Simulation summary

[r2SCAN] Ca3PtSn5 in P-62m: unscreened Drude plasma energy = 4.18 eV, lowest principal unscreened plasma frequency = 3.47 eV, position of the lowest plasmon resonance = 12.71 eV, Q_LSP (−ε′/ε″) at 633 nm = 0.22, solar absorptivity of the opaque material = 41 %, visible transmittance T_vis at a film thickness of 10 nm = 22 %